First-principles data

formula & symmetry & system & theory & enthalpy of solution of Sc [eV] & Sc solution enthalpy at saturation [eV] & ΔV per Sc atom [Å³] \\
\hline
A15 Nb$_{3}$Ge & Pm$\bar{3}$n, #223 & scandium dissolved at low concentration & DFT-r2SCAN & 0.06 & 0.70 & 6.2 \\
Nb$_{2}$Mo$_{2}$C$_{3}$ & C2/m, #12 & scandium dissolved at low concentration & DFT-r2SCAN & -2.03 & -0.36 & 0.4 \\